First-principles data

We ran r2SCAN+rVV10 on a Pca2_1 Hf0.5Zr0.5O2 (010) slab in vacuum (6 cation layers) (polarization along the c axis, alternating Hf/Zr layers, coverage of 1 NH3 per 27 Å² on each surface) (remark: not checked against measurements; the bare film is only metastable; sensitive to the arrangement of H) and found that its ionization potential change ΔI compared with the bare slab (bulk valence band top to vacuum level, both faces averaged) is -2.06 eV.
When a free-standing 6-cation-layer (100) slab of body-centred tetragonal P42/mnm ZnO (Miller indices referred to a 5.5 × 5.5 × 3.3 Å cell, 2×1 surface cell, 4 H2O adsorbed per 36 Å² cell on each surface) is calculated with one-shot HSE06 on r2SCAN+rVV10 orbitals and geometries (remark: not checked against measurements; some molecules are loosely bound and turn easily; sensitive to the arrangement of H), the ionization potential change ΔI compared with the bare slab (bulk valence band top to vacuum level, both faces averaged) is -0.23 eV.
When a Pca2_1 HfO2 (100) slab in vacuum (6 cation layers) (polar c axis, coverage of 1 HCl per 25 Å² on each face) is calculated with r2SCAN+rVV10 (remark: not checked against measurements; the bare film is only metastable; sensitive to the arrangement of H), the ionization potential change ΔI compared with the bare slab (bulk valence band top to vacuum level, both faces averaged) is 0.45 eV.
When a Pca2_1 ZrO2 (101) slab in vacuum (8 cation layers) (polarization along c, +P face with 1 extra O²⁻ and −P face short of 1 O²⁻, per 37 Å² surface cell) is calculated with one-shot HSE06 on r2SCAN+rVV10 orbitals and geometries (remark: not checked against measurements; the bare film is only metastable), the ionization potential change ΔI compared with the bare slab (bulk valence band top to vacuum level, both faces averaged) is -0.64 eV.